| compound | system | method | remark | passivation reaction energy (negative if exothermic) exchanging atoms with H2 molecules and F2 molecules (Fermi level at mid-gap of amorphous InGaZnO4) [eV] | passivation reaction energy (negative if exothermic) from HF (Fermi level at mid-gap of amorphous InGaZnO4) [eV] |
|---|---|---|---|---|---|
| vacant O site with H and F introduced, near the interface of amorphous SiO₂ on amorphous InGaZnO₄ | 1.6 Å into the a-SiO₂ from interface 1 | r²SCAN | one site in one model; includes a wider rearrangement of the stack; not checked against measurements | -5.60 | -2.79 |